{"formula": "Cu4Hg2SiGeS8", "sg": "Amm2", "xc": "DFT-LDA", "remark": "doubtful: the gap is so narrow that the bands may be inverted", "me* [m0]": 0.06}